{"formula": "interstitial O near the monoclinic HfO2(001)/amorphous SiO2 interface", "case": "host a-SiO2, depth from interface 1: 5.5 Å, bonded neighbors: 1 O at q = +2, 2 Si at q = -2", "xc": "DFT-HSE06", "remark": "one site in one model; a metastable level; includes a wider rearrangement of the stack; the defect moves or rebonds away from this site; its depth differs with its charge; this method missed its lab check; includes rebonding", "vertical level above the valence band of monoclinic HfO2, charge -1 to 0 [eV]": 0.33, "Franck-Condon shift in the final state of the -1 → 0 charge transition [eV]": 3.10, "mass-weighted distortion ΔQ (0/-1) [amu^½ Å]": 18.8}